Compound  System  Method  Remark  Result
a-Si3N4 surface bearing 4.3 NH2 groups and 4.3 NH groups per nm²  reaction ZrCl4 → ZrCl3* + Cl*, 1.16 nm² cell, gas at 10 Pa  transition-state theory on optB88-vdW//r²SCAN+rVV10  r2SCAN+rVV10 missed its lab check on sticking probabilities; its edge-sharing tetrahedra may be unusually reactive; one patch of a glass that a learned potential made; other bonds change too; the product can fall back, so it assumes a further step that takes 1 s; the slab has a lower form; with estimated vibrations  log10(net TOF / s⁻¹) at 150 °C, without competing reactions -2.9; log10(net TOF / s⁻¹) at 250 °C, without competing reactions -0.8; log10(net TOF / s⁻¹) at 350 °C, without competing reactions -0.7; log10(net TOF / s⁻¹) at 450 °C, without competing reactions -1.1
clean W(110) surface  reaction [C5H7O2]* + MoCp2H2 → H* + [C5H7O2]MoH(C5H5)2* (MoCp2H2 = bis(cyclopentadienyl)dihydridomolybdenum) at a full inhibitor layer of acetylacetone (enol) (bound by Hacac → C5H7O2* + ½ H2; 2.7 per nm²), 1.48 nm² cell, gas at 10 Pa  transition-state theory on rev-vdW-DF2//r²SCAN+rVV10  not checked against measurements; from a constrained structure, not a true saddle; the final products' energy is unknown; with estimated vibrations  log10(net TOF / s⁻¹) at 150 °C, without competing reactions -61.9; log10(net TOF / s⁻¹) at 250 °C, without competing reactions -50.3; log10(net TOF / s⁻¹) at 350 °C, without competing reactions -42.4
a-SiO2 slab with 4.1 surface OH per nm²  reaction O-H* + Ru(EtCp)(dmpd) → O-Ru(EtCp)* + Hdmpd (Ru(EtCp)(dmpd) = (2,4-dimethylpentadienyl)(ethylcyclopentadienyl)ruthenium) at a full inhibitor layer of trimethoxy(propyl)silane (bound by Si(nPr)(OMe)3 + H* → SiC5H13O2* + CH4O; 2.8 per nm²), 1.45 nm² cell, gas at 10 Pa  transition-state theory on HSE06-D3(BJ)//r²SCAN+rVV10  not checked against measurements; from a constrained structure, not a true saddle; one patch of a glass that a learned potential made; the final products' energy is unknown; the slab has a lower form; with estimated vibrations  log10(net TOF / s⁻¹) at 150 °C, without competing reactions -46.1; log10(net TOF / s⁻¹) at 250 °C, without competing reactions -37.6; log10(net TOF / s⁻¹) at 350 °C, without competing reactions -31.8
amorphous Al2O3 with 7.2 OH per nm²  reaction O-H* + MoO2Cl2 → O-MoO2Cl* + HCl at a full inhibitor layer of hexamethyldisilazane (bound by SiMe3(NHSiMe3) + H* → SiC3H9* + SiC3H11N; 2.7 per nm²), 1.11 nm² cell, gas at 10 Pa  transition-state theory on HSE06-D3(BJ)//r²SCAN+rVV10  not checked against measurements; from a constrained structure, not a true saddle; one patch of a glass that a learned potential made; the products lie above the transition state; the slab has a lower form; with estimated vibrations  log10(net TOF / s⁻¹) at 250 °C, without competing reactions 0.5; log10(net TOF / s⁻¹) at 400 °C, without competing reactions 0.4; log10(net TOF / s⁻¹) at 550 °C, without competing reactions 0.3
a-HfO2 slab with 6.7 surface OH per nm²  reaction C2H3O2* + H2 → AcOH + H* at a full inhibitor layer of acetic acid (bound by AcOH + OH* → C2H3O2* + H2O; 6.7 per nm²), 1.19 nm² cell, gas at 10 Pa  transition-state theory on r²SCAN+rVV10  this method missed its lab check on layers' densities and losses; an approximate top, which may be no true saddle; an unconfirmed saddle; one patch of a glass that a learned potential made; the loss may only thin the layer; with estimated vibrations  log10(net TOF / s⁻¹) at 150 °C, without competing reactions -23.0; log10(net TOF / s⁻¹) at 250 °C, without competing reactions -17.1; log10(net TOF / s⁻¹) at 350 °C, without competing reactions -13.3; log10(net TOF / s⁻¹) at 450 °C, without competing reactions -10.7
clean Cu(111) surface  reaction Hf(NMe2)4 → C8H23HfN4* + H* (by C-H scission; Hf(NMe2)4 = tetrakis(dimethylamido)hafnium) at a full inhibitor layer of pyrrole (bound by pyrrole → C4H4N* + ½ H2; 4.0 per nm²), 1.48 nm² cell, gas at 10 Pa  transition-state theory on r²SCAN+rVV10  not checked against measurements; assumes that the H is carried off; the inhibitors move aside, over an unknown barrier; with estimated vibrations  log10(net TOF / s⁻¹) at 150 °C, without competing reactions -7.5; log10(net TOF / s⁻¹) at 250 °C, without competing reactions -7.1; log10(net TOF / s⁻¹) at 350 °C, without competing reactions -6.8
clean Ru(0001) surface  reaction Hf(OtBu)4 → C16H35HfO4* + H* (by C-H scission; Hf(OtBu)4 = tetrakis(tert-butoxo)hafnium), 1.57 nm² cell, gas at 10 Pa  transition-state theory on r²SCAN+rVV10  this method missed its lab check on sticking probabilities; assumes that the H is carried off; with estimated vibrations  log10(net TOF / s⁻¹) at 150 °C, without competing reactions 4.1; log10(net TOF / s⁻¹) at 250 °C, without competing reactions 4.0; log10(net TOF / s⁻¹) at 350 °C, without competing reactions 4.0; log10(net TOF / s⁻¹) at 450 °C, without competing reactions 4.0
clean Mo(110) surface  reaction [C4H9S]* + MoOF4 → F* + [C4H9S]MoOF3* at a full inhibitor layer of butanethiol (bound by BuSH → C4H9S* + ½ H2; 5.9 per nm²), 1.54 nm² cell, gas at 10 Pa  transition-state theory on r²SCAN+rVV10  not checked against measurements; from a constrained structure, not a true saddle; the adsorbed precursor is ionized, so this holds only at about one per cell; the product can fall back, so it assumes a further step that takes 1 s; the top may be a constrained point on the way into the layer; with estimated vibrations  log10(net TOF / s⁻¹) at 250 °C, without competing reactions -5.5; log10(net TOF / s⁻¹) at 400 °C, without competing reactions -7.2; log10(net TOF / s⁻¹) at 550 °C, without competing reactions -8.3